compound & case & functional & remark & d$_{avg}$ of the bonds involved in the stretching mode [Å] & Cartesian harmonic force constant k coupling the two atoms along their bond [eV/Å²] \\
\hline
SiO$_2$ (amorphous, surface OH: 4.1 nm⁻²) & band of the C-H stretch of CH bonded to two C and Ru (5 modes per cell) at the reacting site before the step O-H* + O-Ru(C5H5)* → (O)2Ru* + CpH (earlier: RuCp2 binds at O-H and loses Cp as CpH), 1.5 nm² cell & r2SCAN+rVV10 & one small patch, and a learned potential made the glass & 1.081 & 33.8 \\